Calculated properties

We ran DFT (LDA) on Ta2WMoS8 in #156 and found that its electronic DOS in a window of about ±0.4 eV centered on the Fermi energy is 0.334 states/eV per atom.
When Pd substituting for Al (next to 8 Al and 4 Ti) in TiAl2 in I41/amd (1 in 16) is calculated with DFT (r2SCAN), the electronic DOS in a window of about ±0.4 eV centered on the Fermi energy is 0.442 states/eV per atom.
We ran DFT-PBEsol on TiVSi4 in #12 (remark: doubtful: it relaxed to a cell whose proportions differ from the given one's by over 8%) and found that its electronic DOS in a window of about ±0.4 eV centered on the Fermi energy is 0.478 states/eV per atom.
We ran BEEF-vdW on Mg3Pt3Al2 in P63/mcm and found that its electronic DOS in a window of about ±0.4 eV centered on the Fermi energy is 0.375 states/eV per atom.
When a neutral Sr vacancy (9-fold site) in Sr3Cu2Ge3 in Cmcm (32-atom cell) is calculated with DFT (r2SCAN), the electronic DOS in a window of about ±0.4 eV centered on the Fermi energy is 0.464 states/eV per atom.
When a zirconium-for-gadolinium substitution in GdAg2 in #139 (1 out of 9) is calculated with DFT-PBEsol, the electronic DOS in a window of about ±0.4 eV centered on the Fermi energy is 1.019 states/eV per atom, the electron spin polarization in an energy window around EF is -54.18 %, the total spin moment ms of the cell is 57 μ_B and the largest local spin magnetic moment μ_spin is 7.023 μ_B.
When a silicon-for-germanium substitution in Fe2AlGe in #225 (1 out of 8) is calculated with DFT (r2SCAN), the electronic DOS in a window of about ±0.4 eV centered on the Fermi energy is 0.755 states/eV per atom, the electron spin polarization in an energy window around EF is -27.47 % and the largest local spin magnetic moment μ_spin is 0.203 μ_B.
When a lead-for-rhodium substitution in L12 TaRh3 (1 out of 24) is calculated with HSEsol, the electronic DOS in a window of about ±0.4 eV centered on the Fermi energy is 0.360 states/eV per atom.
When neutral antisite zirconium on the aluminum sublattice in Zr3IrRhNiAl3 in #143 (cell size N_atoms = 27) is calculated with r²SCAN+SOC, the electronic DOS in a window of about ±0.4 eV centered on the Fermi energy is 0.536 states/eV per atom.
When a nitrogen-for-carbon substitution (next to 3 Nb and 1 Si) in TaNb2SiC4 in #156 (1 out of 16) is calculated with DFT (r2SCAN), the electronic DOS in a window of about ±0.4 eV centered on the Fermi energy is 0.402 states/eV per atom.
We ran DFT (LDA) on a silicon-for-antimony substitution (4-fold site) in La2Ni4GeSb3 in #115 (1 out of 12) and found that its electronic DOS in a window of about ±0.4 eV centered on the Fermi energy is 0.537 states/eV per atom.
We ran DFT (r2SCAN) on NiAg2Cu3Ir in #8 and found that its electronic DOS in a window of about ±0.4 eV centered on the Fermi energy is 0.873 states/eV per atom and its mixing energy relative to NiAg2Cu4 and NiAg2Ir4 in the Cm structure is 55.32 meV/atom.
When an iron-for-copper substitution in Sc2Rh5CuB2 in #127 (1 out of 4) is calculated with vdW-DF2, the electronic DOS in a window of about ±0.4 eV centered on the Fermi energy is 0.482 states/eV per atom, the electron spin polarization in an energy window around EF is -2.00 %, the total spin moment ms of the cell is 4.065 μ_B and the largest local spin magnetic moment μ_spin is 3.031 μ_B.
We ran DFT (r2SCAN) on a neutral vacancy on the antimony sublattice (next to 5 Ga and 2 Sb) in InGa3AsSb3 in #8 (cell size N_atoms = 32) and found that its electronic DOS in a window of about ±0.4 eV centered on the Fermi energy is 0.364 states/eV per atom.
We ran hybrid DFT (HSE06) on a neutral Au-on-Si antisite in Au5SiSb in P4/mmm (28-atom cell) and found that its electronic DOS in a window of about ±0.4 eV centered on the Fermi energy is 0.249 states/eV per atom.
When a neutral vacancy on the indium sublattice in LaInAl in #157 (cell size N_atoms = 27) is calculated with HISS, the electronic DOS in a window of about ±0.4 eV centered on the Fermi energy is 0.472 states/eV per atom.